Simulation summary

Calculations on the point defect F_{O} in B-diniobium pentoxide in C2/c, monoclinic (on the 8f site with 2 Nb neighbours at a mean 1.94 Å) with DD-RSH-CAM yield a shortest F–Nb bond length, q = +1 of 1.98 Å, an off-center displacement of F (charge state +1) of 0.05 Å, a shortest F–Nb bond length, q = 0 of 2.04 Å and an off-center displacement of F (charge state 0) of 0.13 Å.